Q: What does MACE-MPA-0 (machine-learned potential) give for orthorhombic strontium peroxide (SrO2) (Immm)?
A: The formation energy is -2.09 eV/atom.
In the lab, SrO2 (I4/mmm) shows a formation enthalpy of -641.42 kJ/mol, or -2.216 eV/atom (298 K).